With r2SCAN+rVV10, we obtain for SrCaMgSbAs (Cmc21) a field gradient Vzz (Sb) of 7.97 ×10²¹ V/m², a field gradient's asymmetry (Sb) of 0.48, a quadrupole coupling size (Sb) of 105 MHz, a highest NQR line (Sb) of 30.1 MHz, a field gradient Vzz (As) of 4.84 ×10²¹ V/m² and a field gradient's asymmetry (As) of 0.49.

Calculations on LaCu₂GeSi (I4mm) with r2SCAN meta-GGA yield a field gradient Vzz (Si) of 2.91 ×10²¹ V/m² and a field gradient's asymmetry (Si) of 0.00.

With r2SCAN+U, we obtain for Np2BrF6 (C2/m) an other spins edge below the valence band top of 1.38 eV and an other spins edge above the conduction band bottom of 2.62 eV.

With r2SCAN meta-GGA, we obtain for the Pd-Pt-Sn compound Pd₅PtSn₂ (Pbam) a permittivity at 633 nm (ε1) of -7.3 and a permittivity at 633 nm (ε2) of 37.